With r2SCAN, we obtain for ScAgCd2 (space group Fm-3m) (+1.6% biaxial strain in the (111) plane) (remark: without LO-TO splitting) a highest Γ-point phonon frequency of 208 1/cm. Calculations on Mg2HgSeTe2 (space group P1) with r2SCAN+D3(BJ) yield a cell volume per atom of 31.2 Å³/atom.